{"compound": "Hf₆Fe₅Co", "space_group": "Immm, #71", "method": "MACE-MPA-0 (machine-learned potential)", "modulus of rigidity (Hill average) [GPa]": 82.05, "Young's modulus (Voigt–Reuss–Hill average) [GPa]": 207.4, "ν (Hill average)": 0.264, "longitudinal wave speed c_L in a polycrystal [km s⁻¹]": 4.497, "speed of sound (shear waves, polycrystal) [km s⁻¹]": 2.547, "Debye temperature derived from elastic moduli [K]": 338.8}
{"compound": "CoPt₃", "system": "(111)-oriented film, ~11 Å thick, outermost Co replaced by Ti", "method": "HSE03", "magnetic moment [μB/atom]": 0.52}
{"compound": "CuIn3", "space_group": "P21/m", "system": "(110) surface, 7.1 Å film", "method": "optPBE-vdW", "electron work function [eV]": 4.06}
{"compound": "MoFe₄(110) slab", "space_group": "I4/m, #87", "system": "18.0 Å thick film", "method": "DFT (PBEsol)", "mean density of states in a window of roughly ±0.2 eV centred on E_F [states/eV per atom]": 0.815, "spin polarization near the Fermi level [%]": -3.76, "highest spin moment of any atom [Bohr magnetons]": 2.559}
{"compound": "InVO₄-I", "method": "PBEsol+DMFT", "largest persistent d-electron local moment in the paramagnet [Bohr magnetons]": 0.053, "largest instantaneous d-shell moment m_inst [Bohr magnetons]": 1.479}
{"compound": "Ti₅ZnGa₂", "space_group": "C2/m, #12", "system": "Au(Zn), 1 out of 4", "method": "DFT (PBEsol)", "substitutional energy [eV]": -0.61}
{"compound": "LuVO₃(100) slab", "space_group": "Pnma, #62", "system": "8.3 Å thick film", "method": "HSE06 hybrid DFT", "remark": "doubtful: the result may have an error that comes from the set-up or the analysis", "highest spin moment of any atom [Bohr magnetons]": 1.617}
{"compound": "Be₂SeTe(110) slab", "space_group": "I4̄2d, #122", "system": "9.5 Å thick film", "method": "r2SCAN meta-GGA", "E_vac − E_CBM [eV]": 3.56}
{"compound": "Ti₆Ir₇Al₁₆", "space_group": "Fm3̄m, #225", "system": "Mn(Ir) (site 1 of 2), 1 out of 7", "method": "PBEsol+SOC", "mean density of states in a window of roughly ±0.4 eV centred on E_F [states/eV per atom]": 0.588, "total spin moment m_s of the cell [Bohr magnetons]": 2.665, "highest spin moment of any atom [Bohr magnetons]": 1.979, "largest orbital moment magnitude on any atom [Bohr magnetons]": 0.036}
{"compound": "Zr₂PtGa₃", "space_group": "P6₃/mmc, #194", "system": "V(Ga)⁰, 36-atom simulation cell, with respect to the elemental phases", "method": "MACE-MPA-0 (machine-learned potential)", "formation energy [eV]": 1.57}
{"compound": "TaNi4Ga", "space_group": "C2/m", "method": "r2SCAN meta-GGA", "mean density of states in a window of roughly ±0.2 eV centred on E_F [states/eV per atom]": 0.515}
{"compound": "SrCaAuO₂Cl", "space_group": "P2/m, #10", "method": "HSE06 hybrid DFT", "computed band-gap energy [eV]": 3.98}
{"compound": "Co3Al2Si", "space_group": "P4/mmm", "system": "(110) surface, 7.9 Å film", "method": "HSE06 hybrid DFT", "magnetic moment [μB/atom]": 0.49}
{"compound": "Ge2SnTe4", "space_group": "C2/m", "system": "(110) surface, 7.7 Å film", "method": "r2SCAN+SOC", "mean density of states in a window of roughly ±0.2 eV centred on E_F [states/eV per atom]": 0.283}
{"compound": "Mg₆AgAl", "space_group": "I4/mmm, #139", "method": "EAM (force field)", "remark": "doubtful: it relaxed to a cell whose proportions differ from the given one's by over 8%", "V/N [Å³ per atom]": 21.2}
{"compound": "CoNi", "space_group": "P6̄m2, #187", "method": "PBEsol+DMFT", "largest persistent d-electron local moment in the paramagnet [Bohr magnetons]": 0.915, "largest instantaneous d-shell moment m_inst [Bohr magnetons]": 1.643, "quasiparticle mass enhancement": 2.313}
{"compound": "PdCu₃Ag₅", "space_group": "Imm2, #44", "method": "r2SCAN+rVV10", "mean density of states in a window of roughly ±0.4 eV centred on E_F [states/eV per atom]": 0.259}
{"compound": "Sc₃Cu₃SiGe₂(101̄0) slab", "space_group": "P6̄2m, #189", "system": "11.1 Å thick film", "method": "r2SCAN meta-GGA", "electron work function [eV]": 3.14}
{"compound": "IrPt4Ni5", "space_group": "P4/mmm", "system": "(101) surface, 10.6 Å film", "method": "HSE06 hybrid DFT", "remark": "doubtful: it includes the strain energy of another functional's geometry", "γ_surf [J/m2]": 1.80}
{"compound": "Mo₃B₄", "space_group": "Immm, #71", "method": "SevenNet-0 (machine-learned potential)", "V/N [Å³ per atom]": 9.9}
{"compound": "Pb4SnSe5", "space_group": "Immm", "system": "(100) surface, 6.4 Å film", "method": "AM05", "electron work function [eV]": 4.35}
{"compound": "pyrite-type PdN₂", "system": "Sc(Pd), 1 out of 8", "method": "LAK", "remark": "doubtful: it includes the strain energy of another functional's geometry", "substitutional energy [eV]": -2.91}
{"compound": "In6WO12", "space_group": "R-3", "system": "N substituting for O (4-fold site), 4.17% N", "method": "PBE0@PBE", "computed max. energy gap near E_F [eV]": 3.192, "computed E_gap (HOMO-LUMO) [eV]": 3.192, "total spin moment m_s of the cell [Bohr magnetons]": 1}
{"compound": "HgTe", "space_group": "F4̄3m, #216", "system": "Rh(Hg), 1 out of 16", "method": "DFT (PBEsol)", "remark": "doubtful", "total spin moment m_s of the cell [Bohr magnetons]": 1, "highest spin moment of any atom [Bohr magnetons]": 0.415}